Within r²SCAN+rVV10, Sr3SiO5(101) [P4/ncc] deposited on BaGeF6(11-20) [R-3m] is found to have a work of separation of 0.974 J/m², a shortest distance across of 2.40 Å and an interface dipole of -0.629 eV.
Au(111) [Fm-3m] deposited on RbErS2(0001) [R-3m], fit 2 was studied in r²SCAN+rVV10 (remark: this method failed a lab check: work of separation), where its work of separation equals 0.449 J/m².
ZrTe2(0001) [P-3m1] deposited on Cu(111) [Fm-3m] was studied in r²SCAN+rVV10, where its work of separation equals 1.15 J/m², its shortest distance across equals 2.53 Å and its contact potential equals 0.00472 eV.
Within r²SCAN+rVV10, P63mc MoN(10-10) on Pa-3 CuS2(100) is found to have a work of separation of 1.89 J/m², a shortest distance across of 1.72 Å and a contact potential of -1.00 eV.